Calculated properties

Q: What does our DFT code (r²SCAN) give for a crystal of GaSb grown at anion share 0 and a temperature of 700 °C, with zinc doping of 10^19.95 per cm³ (remark: in holes, at the solubility limit)?
A: The log10 doping limit (cm⁻³) is 20.43.

Q: What does our DFT code (r²SCAN) give for a crystal of ZnTe grown at anion share 0.4 and a temperature of 700 °C, with phosphorus doping of 10^16.75 per cm³ (remark: an upper limit)?
A: The log10 of the compensating charge density in e/cm³ is 12.

Q: What does VASP (PBE, one k-point) give for the Te–Ga pair in 2 µm thick Si doped to 8 × 10¹⁵ cm⁻³?
A: The VBM-referenced energy of the first level is 0.836 eV, the last defect level's depth below Ec is 0.318 eV and the decimal logarithm of the dark-current density Jd is -20.1 A/cm².

Q: What does r²SCAN+rVV10 give for the (130) surface of YIr [Cmcm]?
A: The surface energy is 1.79 J/m².

Q: What does r2SCAN give for CdGe2O5 [P-1]?
A: The net magnetic moment μ is 0.00 μ_B/atom.

Q: What does r²SCAN+rVV10 give for ThAuAs [Pnma]?
A: The computed bandgap energy is 0.00 eV.

Task: estimate the PBE result for H in Mo with 50 ppm Ti at 141 °C and −1.5 GPa (remark: positive pressure is hydrostatic tension).
Answer: E_mig 0.120 eV and binding energy Eb of the trap site 0.208 eV

Q: What does our DFT code (r²SCAN, Freysoldt) give for selenium-doped Al48N48 subjected to +1.8% strain?
A: The depth of the thermodynamic transition level ε(+/−) is -0.0911 eV and the Franck-Condon ionization energy is 0.522 eV.

Q: What does PBE give for a (0 0 1) slab of BaMgGe [P4/nmm]?
A: The surface energy is 0.25 J/m².

Task: estimate the DFT code (PBEsol) result for Si: silicon with 1 B and 3 O added, and 1 Si removed, in charge state −1, structure 7cc999.
Answer: total energy change from the initial state -1.13 eV

Q: What does our DFT code (LDA) give for Ir/Si(2 ML)/GaP(110)?
A: The electron barrier height is 1.58 eV, the log10 of the density of states at midgap is 13.55 per eV and cm² and the work of separation (WoS) is 3.08 J/m².

Task: estimate the DFT code (PBE) result for TaC on nitride planes Al·Al·Al·Al·Al·Al·Al·Al·Al·Al on GaN at +0% strain, In in channel plane 2 (remark: planes in order from the GaN).
Answer: sheet carrier density 15.9 10¹²/cm², averaged barrier height φ_avg 2.01 eV, minimum intralayer buckling δ_min of the nitride planes 0.58 Å, depth of the electron gas 3.86 Å and subband spacing 0.799 eV

Q: What does VASP (PBEsol with hybrid band edges) give for ZnTe with 10% CdTe, doped with 10^19.35 cm⁻³ P, grown at 1000 °C with anion share 0.5?
A: The log₁₀ of the valence-band hole concentration in cm⁻³ is 19.34, the acceptor level above the valence band maximum is 0.0452 eV, the log10 of the compensating charge density in e/cm³ is 17.53 and the supersaturation in energy terms is 0.133 eV.

Measurements on UGe3 (Pm-3m) find a formation enthalpy of -25.5 kcal/mol (298 K).
Task: estimate the r2SCAN result for AuCu3-type UGe3 [Pm-3m].
Answer: formation enthalpy -0.32 eV atom⁻¹

Q: What does G0W0@r²SCAN give for Ba3Ga2O5Br2 [I4/mmm]?
A: The computed G0W0 band gap is 2.91 eV.

Task: estimate the HSE06 result for NaBa4B3N6 [Im-3m].
Answer: computed Eg (direct) 3.73 eV